{"compound": "MIM capacitor with TiN(001) electrodes, amorphous HfO2 and amorphous SiO2 dielectrics and 1.7 added O per nm²", "system": "Ti atom (bonded to 5 N at 2.05 to 2.13 Å; 2.2 Å from the defect's centre; 4.2 Å into the electrode from the electrode's outer plane against the amorphous HfO2) at an N vacancy (4.2 Å into the electrode from the electrode's outer plane against the amorphous HfO2) in a stack", "method": "r2SCAN ΔSCF", "remark": "atoms' shifts narrowly missed their lab check; one small model of the interface; the stack has a lower, rebuilt form", "defect-induced shift in the Ti 2p binding energy of the same atom [eV]": -0.28}